First-principles data

| formula | case | functional | remark | surface stress along the cell's 5.04 Å edge (positive if tensile) [N/m] | surface stress perpendicular to the cell's 5.04 Å edge (positive if tensile) [N/m] | magnitude of the shear surface stress along the cell's 5.04 Å edge [N/m] |
|---|---|---|---|---|---|---|
| Pca2_1 Hf0.5Zr0.5O2 (100) slab in vacuum (6 cation layers) | polar axis c, Hf and Zr in alternate planes, with 1 × (O replaced by 2 Cl) on each face per 26 Å² cell | r2SCAN+rVV10 | not checked against measurements | -2.73 | -4.78 | 1.80 |